Computed values

V2Pt2Se5Te3 (space group P3m1), on the lattice of Ta2Pt2Se5Te3 by DFT-LDA -> spin polarisation near the Fermi level 54.30 %, largest spin moment on one atom 1.373 μB